First-principles data

Cu3HRh [Imma] | the RPA on the bulk modulus (on r²SCAN's orbitals) | bulk modulus in the random-phase approximation: 161 GPa
AlRh2Ti3 [Fd-3m] | r²SCAN | average volume per atom: 15.6 Å3/atom